DFT results

With DFT (r2SCAN), we obtain for ZrWN2 (P-6m2) a volume of 12.8 Å³/atom.

Calculations on Sr2ZrTiO6 (P4/mmm) (2 + 2 superlattice) with PET-OMAD-S (machine-learned potential) yield a volume of 13.0 Å³/atom.

With PET-MAD-S 1.6 (machine-learned potential), we obtain for Ba2F2BrCl (P4mm) (1 + 1 superlattice) a volume of 24.5 Å³/atom.

Calculations on Hf2Br3Cl3 (P-62m) with rev-vdW-DF2 yield a volume of 28.3 Å³/atom.

With DFT (PBE), we obtain for Mg2ZnAs2 (P-4m2) a volume of 20.1 Å³/atom.

With AM05, we obtain for Pd3CoS2Te2 (P3m1) a volume of 17.5 Å³/atom.

Calculations on Cd2Hg2S3Se (Pmm2) (2 + 2 superlattice) with Stillinger-Weber (force field) yield a volume of 25.7 Å³/atom.

Calculations on Ag2InGaSe4 (I-4) (1 + 1 superlattice) with DFT (r2SCAN) yield a volume of 26.5 Å³/atom.

With GFN1-xTB (tight binding), we obtain for Sn3Si (P-4m2) a volume of 30.6 Å³/atom.

Calculations on Hf2SSeTe2 (P3m1) with PBE+D3(BJ) yield a volume of 25.8 Å³/atom.

With PET-OMAD-S (machine-learned potential), we obtain for InGaS2 (Pmn21) a volume of 21.4 Å³/atom.

Calculations on LaLuTa2O8 (P-1) (2 + 2 superlattice) with DFT (PBE) yield a volume of 13.0 Å³/atom.

With DFT (PBE), we obtain for Li2HfTa (Pmm2) a volume of 19.2 Å³/atom.

With r2SCAN+rVV10, we obtain for CuAu-ordered Ga2SbAs (1 + 1 superlattice) a volume of 25.5 Å³/atom.

With DFT (PBEsol), we obtain for YNbN2S (P-6m2) a volume of 14.5 Å³/atom.

With DFT (PBE), we obtain for AlGaPSb (Pm) (2 + 2 superlattice) a volume of 25.3 Å³/atom.